HSE06 with spin-orbit coupling gives Bi₂InAu₃ [Cmcm, #63] a computed band gap of 0.00 eV.
r²SCAN gives normal spinel Ga₂CoO₄ a largest atomic moment of 2.45 μB, a magnetisation of 0.00 T and a lead of parallel spins over the best other order of -14 meV per magnetic atom.
r²SCAN gives the (100) surface of Ru₄Cu₃O₁₂ [Im3̄, #204] a surface energy of 1.41 J/m².
r²SCAN predicts that the (101̄4) surface of ZnDyPO [R3̄m, #166] has a surface energy of 0.70 J/m².
HSE gives InCu₁₆La₇O₃₂ [C2, #5] an energy of formation of -1.57 eV per atom.
r²SCAN predicts that Ru₃NiGd₂ [P6₃/mmc, #194] has a mean surface energy of the equilibrium shape of 1.797 J/m², a share of the equilibrium shape on its main form of face of 26 %, a flatness of the equilibrium shape of 1.13, an elongation of the equilibrium shape of 1, a sphericity of the equilibrium shape of 0.98 and a formation energy of a 5 nm particle of -0.023 eV per atom.
r²SCAN gives Co₃MnZrSc [R3m, #160] a volume of 14.2 Å³ per atom.
the study of adsorption in HSE06+D4 (starting from r2SCAN's structures) predicts that the (110) surface of In₂SiS [I4̄2d, #122] has an adsorption energy of CO by HSE06+D4 of -0.68 eV.
the study of a defect (r2SCAN, against HSE06's band edges) predicts that a Cu_Mg center in Mg₂GeO₄ [Pnma, #62] has a defect's formation energy in mid-gap, under the growth that favours it of 0.61 eV.
RPBE gives the (110) surface of TiNi₂Ge [Fm3̄m, #225] an adsorption energy of N by RPBE of -1.84 eV.
r²SCAN gives the (112̄0) surface of Zn₁₆AuSc₂ [R3m, #160] a surface energy of 1.19 J/m².
r2SCAN, against HSE06's band edges gives a Cuᵢ center in Ca₆Si₂O [P2₁/c, #14] a defect's donor level, below the conduction-band bottom of 0.14 eV, a defect's acceptor level, above the valence-band top of 0.75 eV and a defect's deepest level, from the nearer band edge of 0.14 eV.